Computed values

* surface reaction RuCl2(CO)3(ads) + AlH2(ads) → RuCl(CO)3(ads) + AlH2Cl(ads) on Ru(0001): rev-vdW-DF2 (remark: this method puts whole depositions too far uphill) ΔE of reaction with adsorbates at infinite separation -1.19 eV
* the reaction Si3H8* → SiH3SiHSiH3* + H* on Si-terminated tetragonal MoSi2(112): r2SCAN+rVV10//rev-vdW-DF2 (remark: not checked against measurements) ΔE of reaction with adsorbates at infinite separation -1.37 eV
* C2H4(a) → CH2CH(a) + H(a) on the Rh(111) surface with a preadsorbed carbon density of 4.0 atoms/nm², in-plane cell area 1.01 nm²: RPBE//rev-vdW-DF2 (remark: not checked against measurements) ΔE of reaction with adsorbates at infinite separation 0.38 eV
* surface reaction of acac ligands with adsorbed H2O to adsorbed Hacac and OH on Pt(111), Hacac: acetylacetone (enol), acac: acetylacetonate: RPBE//rev-vdW-DF2 (remark: not checked against measurements) ΔE of reaction with adsorbates at infinite separation 0.51 eV
* a-Si3N4 with 4.3 NH2/nm² and 4.3 NH/nm², reaction [C5H7O2]* + HfCp2Cl2 → Cl* + [C5H7O2]Hf(C5H5)2Cl (HfCp2Cl2 = dichlorobis(cyclopentadienyl)hafnium) at a full inhibitor layer of acetylacetone (enol) (bound by Hacac + NH2* → C5H7O2* + NH3; 3.4 per nm²), less one molecule per cell,, A = 1.16 nm² per cell: r2SCAN+rVV10 (remark: not checked against measurements; its edge-sharing tetrahedra may be unusually reactive; one patch of a glass that a learned potential made; the slab has a lower form) ΔEr for non-interacting reactants going to non-interacting products 0.86 eV
* CH3CCH(a) → CH3CC(a) + H(a) on the Mo(110) facet: optB88-vdW//rev-vdW-DF2 (remark: not checked against measurements) ΔE of reaction with adsorbates at infinite separation -0.03 eV
* amorphous TiO2 film surface with an areal OH density of 4.1/nm², reaction O-H* + HfI4 → O-HfI3* + HI, A = 1.46 nm² per cell: HSE06-D3(BJ)//r2SCAN+rVV10 (remark: not checked against measurements; one patch of a glass that a learned potential made) E(adsorbed products) − E(separated reactants) -2.27 eV, ΔEr for non-interacting reactants going to non-interacting products -1.63 eV, by-product desorption energy 0.64 eV
* clean TiN(100) surface, reaction Mo(MeCp)(CO)2(NO) → O* + C8H7MoNO2* (Mo(MeCp)(CO)2(NO) = dicarbonyl(methylcyclopentadienyl)(nitrosyl)molybdenum) at a full inhibitor layer of bis(dimethylamino)dimethylsilane (bound by SiMe2(NMe2)2 → SiC4H12N* + C2H6N*; 1.1 per nm²), less one molecule per cell,, A = 1.78 nm² per cell: r2SCAN+rVV10 (remark: not checked against measurements; its electronic state is in doubt) E(adsorbed products) − E(separated reactants) -3.56 eV